Relaxed structures from a DFT study of interstitial Li at the As core of the Lomer edge dislocation in GaAs (F-43m)

They can include metastable forms and reference structures, such as a clean host or a free molecule. Learned potentials proposed many of the starting structures, and made any amorphous part.

The defect in the dipole's cell (As280Ga280Li, net moment 1 μB), relaxed in r2SCAN:
561
Lattice="19.9079 -20.1493 -2.0116 19.9108 20.1493 1.9971 0 0 16.0337" pbc="T T T"
Ga 19.947 -18.004 -0.008
As 22.043 -16.567 -0.009
As 18.079 -16.504 -0.007
Ga 20.435 -12.253 -0.006
Ga 24.429 -12.298 -0.01
Ga 16.541 -12.144 -0.007
Ga 12.629 -11.98 -0.005
As 26.512 -10.901 0.001
As 18.529 -10.755 -0.006
As 22.454 -10.818 0.002
As 10.615 -10.674 -0.004
As 14.636 -10.679 -0.006
Ga 8.632 -6.675 -0.003
Ga 12.596 -6.675 -0.005
Ga 16.494 -6.564 -0.005
Ga 20.359 -6.476 -0.002
Ga 24.342 -6.46 0.029
Ga 28.539 -6.381 0.035
Ga 32.59 -6.391 -0.006
As 10.614 -5.361 -0.004
As 6.727 -5.223 -0.003
As 14.502 -5.224 -0.005
As 18.351 -5.035 -0.007
As 22.304 -5.016 -0.005
As 26.365 -4.952 0.024
As 34.694 -4.977 -0.013
As 30.55 -4.854 -0.007
Ga 9.398 -1.239 -0.004
Ga 11.833 -1.239 -0.004
Ga 5.552 -0.823 -0.002
Ga 15.678 -0.822 -0.006
Ga 1.539 -0.742 -0.001
Ga 19.69 -0.737 -0.007
Ga 23.726 -0.681 -0.005
Ga 37.321 -0.697 -0.015
Ga 27.798 -0.61 -0.009
Ga 33.248 -0.619 -0.011
As 19.554 -19.404 1.996
Ga 18.294 -15.092 1.997
Ga 22.255 -15.145 1.995
As 20.331 -13.67 1.999
As 24.345 -13.742 1.996
As 16.475 -13.52 1.998
Ga 18.526 -9.362 1.998
Ga 22.449 -9.365 2.002
Ga 26.505 -9.401 1.998
Ga 10.614 -9.332 2
Ga 14.624 -9.334 1.998
As 8.606 -8.016 2.001
As 12.623 -8.016 1.999
As 16.576 -7.933 1.999
As 20.467 -7.899 2
As 24.466 -7.934 2.007
As 28.517 -7.891 2.01
Ga 10.615 -4.03 2
Ga 6.844 -3.863 2.001
Ga 14.385 -3.863 2
Ga 18.158 -3.622 1.999
Ga 22.124 -3.587 2.006
Ga 26.22 -3.473 2.046
Ga 34.828 -3.518 1.992
Ga 30.54 -3.357 2.003
As 8.791 -2.512 2
As 12.439 -2.513 2
As 5.12 -2.214 2.002
As 16.109 -2.214 1.998
As 20.045 -2.143 1.998
As 24.049 -2.107 1.999
As 36.991 -2.117 1.989
As 28.226 -2.006 1.993
As 32.835 -2.014 1.993
Ga 8.183 1.906 2.002
Ga 13.053 1.907 1.999
Ga 4.053 2.096 2.003
Ga 17.18 2.099 1.997
Ga 21.191 2.152 1.999
Ga 25.115 2.219 1.997
Ga 35.933 2.211 1.991
Ga 28.79 2.681 1.995
Ga 32.258 2.676 1.992
As 10.617 3.101 2.001
As 6.241 3.465 2.002
As 14.994 3.465 1.999
As 19.097 3.585 1.999
As 23.06 3.651 1.997
As 26.768 3.935 1.995
As 34.281 3.93 1.991
As 30.525 4.275 1.993
Ga 8.607 7.702 2.001
Ga 12.646 7.705 2.001
Ga 16.716 7.86 1.999
Ga 20.699 7.906 1.997
Ga 24.596 8.01 1.996
Ga 28.51 8.17 1.994
As 10.623 9.228 2.011
As 14.637 9.256 2.001
As 18.686 9.34 1.998
As 22.609 9.398 1.996
As 26.503 9.472 1.995
Ga 24.643 13.587 1.995
Ga 16.763 13.681 1.999
Ga 20.772 13.675 1.997
As 18.822 15.123 1.998
As 22.785 15.113 1.996
Ga 19.948 -18.003 4
As 22.044 -16.566 3.999
As 18.079 -16.504 4.001
Ga 24.431 -12.287 3.999
Ga 20.44 -12.248 4.002
Ga 16.542 -12.143 4.002
Ga 12.629 -11.98 4.003
As 26.511 -10.89 3.999
As 18.53 -10.755 4.002
As 22.455 -10.812 4.002
As 10.615 -10.674 4.004
As 14.637 -10.679 4.002
Ga 8.632 -6.675 4.005
Ga 12.596 -6.675 4.003
Ga 16.496 -6.564 4.003
Ga 20.365 -6.473 4.003
Ga 24.378 -6.461 4.006
Ga 28.488 -6.377 4.006
Ga 32.581 -6.385 4
As 10.614 -5.362 4.004
As 6.726 -5.223 4.005
As 14.502 -5.224 4.003
As 18.353 -5.036 4.002
As 22.317 -5.025 4.003
As 26.363 -4.978 4.007
As 34.691 -4.977 3.995
As 30.532 -4.863 4
Ga 9.398 -1.238 4.004
Ga 11.832 -1.239 4.004
Ga 5.552 -0.823 4.007
Ga 15.677 -0.821 4.003
Ga 1.539 -0.742 4.008
Ga 19.689 -0.736 4.002
Ga 23.727 -0.685 4.007
Ga 37.321 -0.697 3.994
Ga 27.803 -0.613 4.002
Ga 33.247 -0.619 3.998
As 7.749 0.528 4.006
As 13.482 0.527 4.003
As 3.677 0.695 4.008
As 17.553 0.696 4.001
As 21.583 0.75 4.002
As 25.614 0.834 4
As 35.437 0.828 3.995
As 29.28 1.343 3.999
As 31.768 1.339 3.996
Ga 10.62 4.625 4.005
Ga 6.403 4.906 4.006
Ga 14.835 4.906 4.003
Ga 18.886 5.008 4.003
Ga 22.843 5.064 4.001
Ga 26.678 5.308 3.999
Ga 34.371 5.302 3.995
Ga 30.525 5.575 3.997
As 8.584 6.206 4.007
As 12.654 6.206 4.006
As 16.797 6.408 4.004
As 20.808 6.485 4.001
As 24.664 6.634 4
As 28.516 6.837 3.998
As 32.535 6.835 3.996
Ga 10.633 10.741 4.012
Ga 14.649 10.745 4.006
Ga 18.686 10.785 4.002
Ga 22.611 10.791 4
Ga 26.514 10.817 3.999
As 16.677 12.22 4.003
As 24.563 12.218 3.999
As 12.641 12.263 4.008
As 20.67 12.251 4.001
Ga 22.98 16.525 4
Ga 19.01 16.555 4.002
As 21.092 18.003 4.001
As 19.554 -19.403 6.004
Ga 18.295 -15.091 6.005
Ga 22.257 -15.143 6.003
As 20.332 -13.669 6.005
As 24.346 -13.74 6.002
As 16.475 -13.52 6.006
Ga 18.528 -9.361 6.005
Ga 22.455 -9.363 6.004
Ga 26.504 -9.397 6.001
Ga 10.614 -9.332 6.008
Ga 14.625 -9.334 6.006
As 8.606 -8.016 6.009
As 12.623 -8.016 6.007
As 16.577 -7.933 6.006
As 20.469 -7.899 6.004
As 24.467 -7.929 6.003
As 28.511 -7.883 6.002
Ga 10.615 -4.03 6.008
Ga 6.844 -3.863 6.009
Ga 14.386 -3.863 6.008
Ga 18.159 -3.622 6.005
Ga 22.129 -3.587 6.004
Ga 26.227 -3.505 6.003
Ga 34.827 -3.517 5.999
Ga 30.532 -3.359 6.001
As 8.791 -2.512 6.008
As 12.439 -2.513 6.009
As 5.12 -2.214 6.011
As 16.109 -2.214 6.006
As 20.046 -2.144 6.005
As 24.058 -2.113 6.005
As 36.99 -2.117 5.998
As 28.223 -2.013 6.002
As 32.832 -2.016 6
Ga 8.183 1.908 6.01
Ga 13.052 1.908 6.007
Ga 4.053 2.097 6.012
Ga 17.18 2.1 6.005
Ga 21.191 2.152 6.006
Ga 25.116 2.218 6.004
Ga 35.933 2.211 5.999
Ga 28.79 2.68 6.003
Ga 32.258 2.676 6
As 10.616 3.102 6.009
As 6.241 3.466 6.011
As 14.993 3.465 6.008
As 19.097 3.585 6.007
As 23.06 3.651 6.004
As 26.768 3.935 6.003
As 34.282 3.93 6
As 30.525 4.275 6.001
Ga 8.604 7.713 6.01
Ga 12.64 7.712 6.009
Ga 16.714 7.861 6.008
Ga 20.699 7.906 6.005
Ga 24.596 8.01 6.004
Ga 28.51 8.171 6.002
As 10.621 9.235 6.011
As 14.635 9.257 6.009
As 18.686 9.34 6.006
As 22.609 9.398 6.004
As 26.503 9.472 6.003
Ga 24.643 13.587 6.003
Ga 16.761 13.682 6.008
Ga 20.772 13.675 6.006
As 18.821 15.123 6.006
As 22.785 15.113 6.004
Ga 19.948 -18.003 8.008
As 22.044 -16.566 8.006
As 18.079 -16.504 8.009
Ga 24.431 -12.288 8.006
Ga 20.44 -12.248 8.008
Ga 16.542 -12.143 8.01
Ga 12.629 -11.98 8.012
As 26.511 -10.89 8.003
As 18.53 -10.755 8.009
As 22.455 -10.812 8.006
As 10.615 -10.674 8.012
As 14.637 -10.679 8.011
Ga 8.632 -6.675 8.014
Ga 12.596 -6.675 8.011
Ga 16.496 -6.564 8.01
Ga 20.365 -6.473 8.006
Ga 24.378 -6.46 7.999
Ga 28.488 -6.378 7.998
Ga 32.581 -6.385 8.002
As 10.614 -5.362 8.012
As 6.726 -5.223 8.014
As 14.502 -5.224 8.011
As 18.353 -5.036 8.009
As 22.317 -5.025 8.005
As 26.363 -4.978 8
As 34.691 -4.976 8.003
As 30.532 -4.863 8.002
Ga 9.398 -1.238 8.012
Ga 11.832 -1.239 8.013
Ga 5.552 -0.823 8.015
Ga 15.677 -0.821 8.01
Ga 1.539 -0.742 8.016
Ga 19.689 -0.736 8.007
Ga 23.727 -0.685 8.003
Ga 37.321 -0.697 8.002
Ga 27.803 -0.613 8.002
Ga 33.247 -0.619 8.003
As 7.749 0.528 8.014
As 13.482 0.527 8.011
As 3.677 0.695 8.016
As 17.553 0.696 8.009
As 21.584 0.75 8.009
As 25.614 0.834 8.007
As 35.437 0.828 8.003
As 29.28 1.343 8.007
As 31.768 1.339 8.004
Ga 10.619 4.628 8.013
Ga 6.403 4.908 8.014
Ga 14.834 4.907 8.011
Ga 18.886 5.009 8.011
Ga 22.843 5.064 8.008
Ga 26.678 5.308 8.007
Ga 34.371 5.302 8.004
Ga 30.525 5.575 8.005
As 8.583 6.209 8.013
As 12.653 6.208 8.012
As 16.797 6.408 8.012
As 20.808 6.485 8.009
As 24.664 6.634 8.008
As 28.516 6.837 8.006
As 32.535 6.835 8.005
Ga 10.624 10.745 8.013
Ga 14.646 10.748 8.012
Ga 18.685 10.785 8.01
Ga 22.611 10.792 8.009
Ga 26.514 10.817 8.007
As 16.676 12.22 8.011
As 24.563 12.218 8.008
As 12.638 12.264 8.012
As 20.669 12.251 8.01
Ga 22.98 16.525 8.009
Ga 19.01 16.555 8.01
As 21.092 18.003 8.009
As 19.554 -19.404 10.012
Ga 18.294 -15.092 10.013
Ga 22.255 -15.145 10.011
As 20.331 -13.67 10.011
As 24.345 -13.742 10.008
As 16.475 -13.52 10.014
Ga 18.526 -9.362 10.012
Ga 22.449 -9.365 10.006
Ga 26.506 -9.401 10.004
Ga 10.614 -9.332 10.017
Ga 14.624 -9.334 10.015
As 8.606 -8.016 10.018
As 12.623 -8.016 10.016
As 16.576 -7.933 10.014
As 20.468 -7.899 10.01
As 24.466 -7.935 9.997
As 28.517 -7.891 9.994
Ga 10.615 -4.03 10.017
Ga 6.844 -3.863 10.018
Ga 14.385 -3.863 10.015
Ga 18.158 -3.622 10.012
Ga 22.124 -3.587 10.002
Ga 26.22 -3.473 9.961
Ga 34.828 -3.517 10.006
Ga 30.54 -3.358 10
As 8.791 -2.512 10.017
As 12.439 -2.513 10.017
As 5.12 -2.214 10.019
As 16.109 -2.214 10.014
As 20.045 -2.143 10.012
As 24.049 -2.107 10.011
As 36.991 -2.117 10.006
As 28.226 -2.007 10.01
As 32.835 -2.014 10.008
Ga 8.183 1.907 10.018
Ga 13.052 1.908 10.015
Ga 4.053 2.097 10.02
Ga 17.18 2.099 10.013
Ga 21.192 2.152 10.013
Ga 25.115 2.219 10.01
Ga 35.933 2.211 10.007
Ga 28.789 2.681 10.012
Ga 32.258 2.676 10.008
As 10.617 3.102 10.016
As 6.241 3.466 10.018
As 14.994 3.465 10.015
As 19.097 3.585 10.015
As 23.06 3.651 10.012
As 26.768 3.935 10.011
As 34.281 3.929 10.008
As 30.525 4.275 10.009
Ga 8.604 7.713 10.016
Ga 12.64 7.712 10.015
Ga 16.714 7.861 10.015
Ga 20.699 7.906 10.013
Ga 24.596 8.01 10.012
Ga 28.51 8.171 10.011
As 10.621 9.235 10.014
As 14.635 9.257 10.015
As 18.686 9.34 10.014
As 22.609 9.398 10.013
As 26.503 9.472 10.011
Ga 24.643 13.587 10.012
Ga 16.761 13.682 10.015
Ga 20.772 13.675 10.014
As 18.821 15.123 10.014
As 22.785 15.113 10.013
Ga 19.948 -18.004 12.017
As 22.043 -16.567 12.015
As 18.079 -16.504 12.017
Ga 20.435 -12.253 12.015
Ga 24.429 -12.297 12.015
Ga 16.541 -12.144 12.018
Ga 12.629 -11.98 12.02
As 26.512 -10.901 12.001
As 18.529 -10.755 12.017
As 22.454 -10.818 12.006
As 10.614 -10.674 12.021
As 14.636 -10.679 12.019
Ga 8.632 -6.675 12.022
Ga 12.596 -6.675 12.02
Ga 16.494 -6.564 12.018
Ga 20.36 -6.475 12.01
Ga 24.343 -6.462 11.976
Ga 28.537 -6.38 11.969
Ga 32.59 -6.392 12.007
As 10.614 -5.361 12.021
As 6.727 -5.223 12.022
As 14.502 -5.224 12.02
As 18.351 -5.036 12.017
As 22.305 -5.016 12.013
As 26.363 -4.951 11.983
As 34.694 -4.977 12.011
As 30.55 -4.855 12.009
Ga 9.398 -1.239 12.021
Ga 11.833 -1.239 12.021
Ga 5.552 -0.823 12.023
Ga 15.678 -0.822 12.018
Ga 1.539 -0.742 12.024
Ga 19.69 -0.737 12.016
Ga 23.727 -0.681 12.015
Ga 37.321 -0.697 12.01
Ga 27.798 -0.61 12.012
Ga 33.248 -0.619 12.012
As 7.749 0.528 12.022
As 13.482 0.527 12.019
As 3.677 0.695 12.024
As 17.553 0.696 12.017
As 21.583 0.75 12.018
As 25.613 0.837 12.016
As 35.437 0.829 12.011
As 29.28 1.343 12.015
As 31.769 1.338 12.012
Ga 10.621 4.625 12.02
Ga 6.403 4.906 12.022
Ga 14.836 4.906 12.019
Ga 18.886 5.008 12.019
Ga 22.843 5.064 12.017
Ga 26.678 5.307 12.016
Ga 34.371 5.302 12.012
Ga 30.525 5.575 12.014
As 8.584 6.206 12.018
As 12.655 6.206 12.018
As 16.798 6.408 12.019
As 20.808 6.485 12.017
As 24.664 6.634 12.016
As 28.516 6.837 12.015
As 32.535 6.835 12.013
Ga 10.633 10.741 12.013
Ga 14.649 10.745 12.019
Ga 18.686 10.785 12.018
Ga 22.611 10.791 12.017
Ga 26.514 10.817 12.016
As 16.677 12.22 12.019
As 24.563 12.218 12.016
As 12.641 12.263 12.017
As 20.67 12.251 12.018
Ga 22.98 16.525 12.017
Ga 19.01 16.555 12.019
As 21.093 18.003 12.017
As 19.554 -19.404 14.021
Ga 18.294 -15.092 14.022
Ga 22.254 -15.147 14.02
As 20.331 -13.67 14.021
As 24.345 -13.745 14.019
As 16.475 -13.52 14.023
Ga 26.507 -9.45 14.018
Ga 18.52 -9.364 14.022
Ga 22.397 -9.406 14.021
Ga 10.614 -9.332 14.025
Ga 14.623 -9.334 14.023
As 8.605 -8.016 14.026
As 12.622 -8.016 14.024
As 24.425 -7.951 14.02
As 16.574 -7.932 14.023
As 20.459 -7.894 14.021
As 28.552 -7.896 14.018
Li 26.45 -6.471 14.02
Ga 10.615 -4.03 14.025
Ga 6.844 -3.863 14.026
Ga 14.386 -3.864 14.024
Ga 18.158 -3.623 14.022
Ga 22.125 -3.585 14.02
Ga 26.221 -3.464 14.021
Ga 34.829 -3.518 14.016
Ga 30.538 -3.354 14.018
As 8.791 -2.512 14.025
As 12.44 -2.513 14.025
As 5.12 -2.214 14.027
As 16.109 -2.214 14.023
As 20.045 -2.143 14.021
As 24.048 -2.105 14.022
As 36.992 -2.117 14.014
As 28.227 -2.002 14.018
As 32.836 -2.014 14.017
Ga 8.184 1.906 14.026
Ga 13.053 1.907 14.024
Ga 4.053 2.096 14.028
Ga 17.181 2.099 14.022
Ga 21.192 2.152 14.022
Ga 25.115 2.22 14.021
Ga 35.933 2.211 14.016
Ga 28.789 2.68 14.02
Ga 32.258 2.676 14.017
As 10.617 3.101 14.025
As 6.241 3.465 14.026
As 14.994 3.465 14.023
As 19.097 3.585 14.023
As 23.059 3.652 14.021
As 26.768 3.935 14.02
As 34.281 3.929 14.016
As 30.525 4.275 14.018
Ga 8.607 7.702 14.025
Ga 12.647 7.705 14.023
Ga 16.716 7.86 14.024
Ga 20.699 7.906 14.022
Ga 24.596 8.01 14.021
Ga 28.51 8.17 14.019
As 10.623 9.228 14.014
As 14.637 9.256 14.023
As 18.686 9.34 14.022
As 22.609 9.398 14.021
As 26.503 9.472 14.02
Ga 24.643 13.587 14.02
Ga 16.763 13.681 14.023
Ga 20.772 13.675 14.022
As 18.822 15.123 14.023
As 22.785 15.113 14.021
As 7.75 0.528 16.031
As 13.482 0.527 16.028
As 3.677 0.695 16.033
As 17.553 0.696 16.026
As 21.583 0.75 16.027
As 25.613 0.837 16.025
As 35.437 0.829 16.02
As 29.28 1.343 16.024
As 31.769 1.338 16.021
Ga 10.622 4.623 16.029
Ga 6.404 4.903 16.031
Ga 14.836 4.906 16.028
Ga 18.887 5.008 16.028
Ga 22.843 5.064 16.026
Ga 26.678 5.307 16.025
Ga 34.371 5.302 16.02
Ga 30.525 5.575 16.022
As 8.585 6.204 16.03
As 12.655 6.205 16.029
As 16.798 6.408 16.028
As 20.808 6.485 16.026
As 24.664 6.634 16.025
As 28.516 6.837 16.023
As 32.535 6.835 16.021
Ga 10.681 10.698 16.029
Ga 14.654 10.742 16.029
Ga 18.687 10.784 16.027
Ga 22.611 10.791 16.025
Ga 26.514 10.817 16.024
As 16.678 12.22 16.028
As 24.563 12.218 16.024
As 12.647 12.265 16.029
As 20.67 12.251 16.026
Ga 22.98 16.525 16.026
Ga 19.011 16.555 16.027
As 21.093 18.003 16.026
